At the HISS+SOC level, the (010) surface of BiIn3S6 (space group P21/m) (7.7 Å film) shows a computed minimum vertical band gap of 2.568 eV.
According to PBEsol+DMFT, the point defect Pt_Ni in Co3Ni (space group P63/mmc, hexagonal) (substitution level 1/6) has a largest local d moment surviving at long times in the paramagnet of 0.893 Bohr magnetons and a largest instantaneous d-electron local moment of 1.639 Bohr magnetons.
According to r2SCAN meta-GGA, PtCoAl3 (space group P21/m, monoclinic) has a mass density of 7.593 g/cc, an avg. NN distance r_NN of 2.435 angstrom, a unit-cell edge length a of 5.046 angstrom, a lattice parameter b of 4.081 angstrom, a c lattice constant of 7.115 angstrom and an angle β between the conventional lattice vectors a and c of 90.08 °.
According to r²SCAN+D3(BJ), the point defect Bi_Ge in GeS2 (space group P42/nmc, tetragonal) (substitution level 1/8) has a unit-cell edge length a of 3.501 angstrom, a c lattice constant of 11.35 angstrom, a mean dopant-site bond length (CN = 4) of 2.603 angstrom and a relative change in mean atomic volume of 4.329 %.
At the r²SCAN+rVV10 level, the (010) surface of Au2Ag6Sb (space group Immm) (13.0 Å film) shows an electron work function of 4.18 eV.
According to vdW-DF-C09, an Ir(0001) slab (space group R-3m, rhombohedral) (13.3 Å slab) has a computed VBM–CBM gap of 0.00 eV. In experiments on bulk Ir (fcc, Fm-3m), the band gap is 0 eV (a metal, no gap).
At the DFT-LDA level, the (010) surface of SrZn2Sn2 (space group P21/m) (9.0 Å film) shows a density of states N(E) averaged over approximately E_F ± 0.2 eV of 0.325 states/eV per atom.
At the PBEsol+DMFT level, Ni2Se3 (space group R-3c, rhombohedral) shows a largest local d moment surviving at long times in the paramagnet of 0.116 Bohr magnetons, a largest instantaneous d-electron local moment of 1.076 Bohr magnetons and a QP mass enhancement of 1.246.
According to PET-OMAD-S (machine-learned potential), the neutral point defect Va_Pd (site 2 of 3) in Ca2Pd4Ga3Sb (space group P-4m2, tetragonal) (30-atom cell, μ_i = μ_i(pure element)) has an E_f of 1.54 eV.
According to DFT (PBEsol), the point defect Pd_Pb in galena (PbS) (space group Fm-3m, cubic) (substitution level 1/16) has a substitution energy of 2.22 eV.
According to rMS-RPBEl, the point defect S_N (next to 3 V and 3 W) in CrV2WN4 (space group P-6m2, hexagonal) (substitution level 1/16) (remark: doubtful: it includes the strain energy of another functional's geometry) has a substitution energy of 2.87 eV.
According to DFT (PBEsol), La3RhPt2Sn3 (space group P-62m, hexagonal) has a density of states N(E) averaged over approximately E_F ± 0.2 eV of 0.355 states/eV per atom, an isotropic shear modulus μ (Hill approximation) of 49.98 GPa, an isotropic Young's modulus in the Voigt–Reuss–Hill (VRH) scheme of 129.7 GPa, an elastic stiffness constant C11 of 163.6 GPa, an elastic stiffness constant C12 of 62.88 GPa and an elastic stiffness constant C13 of 84.52 GPa.
According to HSE06 hybrid DFT, the point defect Hf_Sr in SrAgCu2Sb2 (space group P-3m1, trigonal) (substitution level 1/4) (remark: doubtful: this method may have relaxed the cell to another structure than the given one) has a substitution energy of 1.33 eV.
At the r²SCAN+SOC level, the (100) surface of SrScIn (space group P4/nmm) (7.4 Å film) shows an electron work function of 3.32 eV.
According to r2SCAN meta-GGA, a neutral Na-on-Ca antisite in NaCaLuH6 (space group P-6) (54-atom cell) has an average outward movement of the atoms coordinating the defect site of 0.080 angstrom and a maximum change in position of a host atom of 0.120 angstrom.
According to r2SCAN meta-GGA, VAu7Cu8 (space group I4/mmm) (middle pair) (remark: doubtful) has a total spin magnetic moment of the cell of 5.846 Bohr magnetons and a pair interaction energy (negative = attractive) of -0.283 eV.
At the HSE06 hybrid DFT level, the point defect Br_Se (site 2 of 2) in Zn4SSeTe2 (space group R3m, rhombohedral) (substitution level 1/6) shows a substitution energy of 1.69 eV.
According to DFT (PBEsol), Ac4Cu4O4SeS3 (space group I4mm, tetragonal) has a volume of 17.8 Å^3/atom.
At the r2SCAN meta-GGA level, a (10-10) thin film of PtAg5 (film thickness ca. 13 Å, Miller–Bravais indices {11-20} in the hexagonal parent, Hg substitution at the outermost Ag positions) shows an electron work function of 4.21 eV.
At the r2SCAN meta-GGA level, a Zr6CO2(10-10) slab (space group P-31m, trigonal) (4.9 Å slab) shows an avg. NN distance r_NN of 2.172 angstrom, a distance between the top and bottom atomic planes of the slab of 3.058 angstrom and a separation of the closest pair of atoms of 2.135 angstrom.
According to r²SCAN+D3(BJ), the (110) surface of Sc4AgCu (space group P4/mmm) (4.6 Å film) has a surface formation energy of 1.40 J/m^2.
According to r2SCAN meta-GGA, SrIrIn4 (space group Pmma) has a formation energy per atom of -0.48 eV atom⁻¹.
At the DFT (PBEsol) level, an ordered AlP0.5As0.5(11-20) slab (space group R-3m, rhombohedral) (3.6 Å slab) shows an EA of 4.42 eV.
At the DFT (PBEsol) level, a Pd6Ag2B(111) slab (space group Fm-3m, cubic) (4.6 Å slab) (remark: doubtful) shows a density of states N(E) averaged over approximately E_F ± 0.2 eV of 0.547 states/eV per atom.
At the DFT (PBEsol) level, Sr2BaBN3 (space group P4/mmm, tetragonal) shows a volume of 18.6 Å^3/atom.
At the HSE06 hybrid DFT level, the (110) surface of Ag3Cu2 (space group P4mm) (4.0 Å film) (remark: doubtful) shows an electron work function of 4.42 eV.
According to HSE06+D3(BJ), Ta2Te3 (space group C2/m, monoclinic) has a density of states N(E) averaged over approximately E_F ± 0.2 eV of 0.256 states/eV per atom.
At the PET-OMat-S (machine-learned potential) level, Ni5PdC2 (space group C2, monoclinic) shows a compression modulus of 186 GPa.
At the vdW-DF-cx level, a (110) film of ZrAg4 (about 14 Å thick ({210} on the underlying cubic axes), with Zn for the outermost Ag) shows an electron work function of 4.15 eV.
According to MS0, Pd substituting for Ir in Y4RuIr (space group C2/c) (1 in 4) has a density of states N(E) averaged over approximately E_F ± 0.4 eV of 0.821 states/eV per atom.
According to r²SCAN-L, the point defect S_N in CaLa2SnN (space group P2/m, monoclinic) (substitution level 1/6) has a density of states N(E) averaged over approximately E_F ± 0.4 eV of 0.573 states/eV per atom.
At the r²SCAN+SOC level, the neutral point defect Ta_Mo in Ta2MoSi2C5 (space group P3m1, trigonal) (40-atom cell, μ_i = μ_i(pure element)) (remark: doubtful: it includes the strain energy of another functional's geometry) shows an E_f of -1.08 eV.